orthorhombic (H₃O)Cl·5H₂O (space group Pbcm, No. 57) / r2SCAN+rVV10 / volume per atom 8.5 Å3/atom